Simulation summary

Task: estimate the r2SCAN+rVV10 result for antipolar orthorhombic Pbca ZrO2 with 3.12% uncompensated O vacancies on the O sites (lattice-matched to the (001) plane of the polar phase at -2% biaxial strain, in its own lowest-energy orientation, Zr32O62 supercell).
Answer: effective number of nearest neighbors of Zr 6.6, mean bond distance of Zr to its bonded neighbours 2.148 angstrom, effective number of nearest neighbors of O 3.4 and mean bond distance of O to its bonded neighbours 2.146 angstrom